First-principles data

We ran r²SCAN+rVV10 on the V_Sc[0] defect (site 2 of 2) in Sc2InAlN4 in #8 (32-site supercell, all Δμ = 0 relative to the elemental phases) (remark: doubtful: it includes the strain energy of another functional's geometry) and found that its defect formation energy is 10.00 eV.

When the V_C[0] defect (site 4 of 5) in SnSi4C5 in #160 (30-site supercell, all Δμ = 0 relative to the elemental phases) is calculated with PBE (remark: doubtful), the defect formation energy is 4.26 eV.

We ran PW91 on the V_S[0] defect (site 2 of 2) in Pb4S2SeTe in #160 (referenced to the elemental phases, 32 atoms per supercell, biaxial ε_∥ = -2% in (0001)) (remark: doubtful: it includes the strain energy of another functional's geometry) and found that its defect formation energy is 2.12 eV.

When the V_Ga[0] defect in InGaPSb in #160 (-0.75% biaxial epitaxial strain on (0001) (ordered-phase indexing), 28-atom simulation cell, elemental phases as reference) is calculated with PBEsol, the defect formation energy is 2.10 eV.

We ran LDA on a neutral O interstitial in Al3PAs2 in P3m1 (36-atom cell, from the pure elements) and found that its defect formation energy is -2.58 eV.

When a neutral In vacancy (site 3 of 3) in In5GaP6 in P-4m2 (24-atom cell, from the pure elements) is calculated with r2SCAN (remark: doubtful: it includes the strain energy of another functional's geometry), the defect formation energy is 4.70 eV.

When the V_Si[0] defect (site 1 of 3) in Ge3Si in #8 (36-atom host supercell, Ge-rich regime) is calculated with LDA (remark: doubtful: it includes the strain energy of another functional's geometry), the defect formation energy is 2.38 eV.

When the V_Ge[0] defect (next to 1 Ge and 3 Sn) in SnGe in #11 (24-atom host supercell, Sn-rich regime) is calculated with r2SCAN (remark: doubtful: it includes the strain energy of another functional's geometry), the defect formation energy is 2.51 eV.